Calculated properties

At the MACE-MPA-0 (machine-learned potential) level, the (010) surface of NiAg2Cu2Al5 (Cm) (6.1 Å film) shows a surface energy per unit area of 1.11 J/m^2.

At the PET-OMat-S (machine-learned potential) level, the (100) surface of Ti2CSi (Pmn2_1) (6.0-Å-thick slab) shows a surface energy per unit area of 1.92 J/m^2.

According to DFT (LDA), the (010) surface of monoclinic sodium hydroxide (P2_1/m) (5.1-Å-thick slab) (remark: doubtful: it includes the strain energy of another functional's geometry) has a surface energy per unit area of 0.60 J/m^2.

According to PET-OMat-S (machine-learned potential), the (110) surface of YPtCd (I4mm) (12.9-Å-thick slab) has a surface energy per unit area of 0.80 J/m^2.

According to SevenNet-l3i5 (machine-learned potential), the (110) surface of ScTaRuFe (P4mm) (6.6 Å film) has a surface energy per unit area of 1.70 J/m^2.

According to DFT-PBE, the (10-10) surface of tungsten mononitride (P6_3mc) (5.0-Å-thick slab) has a surface energy per unit area of 1.16 J/m^2.

At the PET-MAD-S 1.6 (machine-learned potential) level, the (110) surface of cubic indium nitride (14.1-Å-thick slab) shows a surface energy per unit area of 1.50 J/m^2.

According to DFT-PBE, the (010) surface of Pt6STe5 (Cm) (5.8 Å film) (remark: doubtful: it includes the strain energy of another functional's geometry) has a surface energy per unit area of 0.95 J/m^2.

At the DFT-PBEsol level, the (100) surface of Ni2GaSb (Pmn2_1) (7.3-Å-thick slab) shows a surface energy per unit area of 1.36 J/m^2.

At the DFT-PBEsol level, the (10-11) surface of GeSb2Se2Te2 (R-3m) (10.6-Å-thick slab) shows a surface energy per unit area of 0.30 J/m^2.

According to DFT-PBEsol, the (110) surface of ZrTiN2 (P4/mmm) (8.9 Å film) has a surface energy per unit area of 1.58 J/m^2.

According to DFT-PBE, the (0001) surface of tin dioxide (P3_221) (8.4-Å-thick slab) (remark: doubtful: it includes the strain energy of another functional's geometry) has a surface energy per unit area of 0.69 J/m^2.

At the PET-MAD-S 1.6 (machine-learned potential) level, the (010) surface of NaAgCo2O4 (C2/m) (5.7 Å film) shows a surface energy per unit area of 1.75 J/m^2.

At the DFT-r2SCAN level, the (11-20) surface of TiCrC2 (R-3m) (8.8-Å-thick slab) shows a surface energy per unit area of 2.91 J/m^2.

At the WC level, the (110) surface of HfTi2N3 (I4/mmm) (8.7-Å-thick slab) (remark: doubtful: it includes the strain energy of another functional's geometry) shows a surface energy per unit area of 1.66 J/m^2.

At the RPBE level, the (100) surface of theta-alumina (17.4-Å-thick slab) (remark: doubtful: it includes the strain energy of another functional's geometry) shows a surface energy per unit area of 0.44 J/m^2. In experiments on Al2O3 (phase not stated), the mean surface energy is 0.905 J/m² (face).

According to WC, the (111) surface of cubic cesium zirconium iodide (6.7-Å-thick slab) (remark: doubtful: it includes the strain energy of another functional's geometry) has a surface energy per unit area of 0.04 J/m^2.

At the DFT (LDA) level, the (11-20) surface of AuGaTe2 (P3m1) (6.6 Å film) shows a surface energy per unit area of 0.26 J/m^2.

At the DFT (LDA) level, the (11-20) surface of GaAlPAs (P3m1) (9.8 Å film) (remark: doubtful: it includes the strain energy of another functional's geometry) shows a surface energy per unit area of 0.83 J/m^2.

At the WC level, the (001) surface of cesium tetrabromoaluminate (Pnma) (5.1-Å-thick slab) shows a surface energy per unit area of 0.06 J/m^2.

At the DFT-PBE level, the (110) surface of NiCuAl2 (P4/mmm) (8.2 Å film) shows a surface energy per unit area of 1.29 J/m^2.

At the DFT-PBEsol level, the (010) surface of Sc4AlInN6 (C2/m) (4.7-Å-thick slab) shows a surface energy per unit area of 3.07 J/m^2.

According to BLYP, the (100) surface of α-As2Te3 (C2/m) (20.9 Å film) (remark: doubtful: it includes the strain energy of another functional's geometry) has a surface energy per unit area of -0.03 J/m^2.

According to DFT-r2SCAN, the (010) surface of InGaAlAs3 (Imm2) (4.1-Å-thick slab) has a surface energy per unit area of 0.57 J/m^2.

According to r2SCAN+rVV10, the (100) surface of Pb4SnS4Se (I4mm) (8.5-Å-thick slab) (remark: doubtful: it includes the strain energy of another functional's geometry) has a surface energy per unit area of 0.40 J/m^2.

At the MACE-MPA-0 (machine-learned potential) level, the (11-20) surface of Li2SbNbO6 (R-3) (7.8-Å-thick slab) shows a surface energy per unit area of 1.05 J/m^2.

According to Stillinger-Weber (force field), the (11-20) surface of Cd2Zn3Se2Te3 (R3m) (8.7 Å film) has a surface energy per unit area of 0.69 J/m^2.

According to DFT-PBEsol, the (100) surface of BaCa2As2 (Cmc2_1) (6.9-Å-thick slab) has a surface energy per unit area of 0.78 J/m^2.

According to DFT-PBE, the (110) surface of zinc-blende cadmium sulfide (F-43m) (10.5-Å-thick slab) has a surface energy per unit area of 0.35 J/m^2.

At the PET-OMAD-S (machine-learned potential) level, the (001) surface of tellurium (Pm-3m) (9.6-Å-thick slab) shows a surface energy per unit area of 0.09 J/m^2.

According to DFT-r2SCAN, the (110) surface of zinc-blende aluminum arsenide (F-43m) (18.1-Å-thick slab) (remark: doubtful: it includes the strain energy of another functional's geometry) has a surface energy per unit area of 0.87 J/m^2.

According to PET-OMat-S (machine-learned potential), the (101) surface of RbAu4In2 (I4/mcm) (15.1-Å-thick slab) has a surface energy per unit area of 0.40 J/m^2.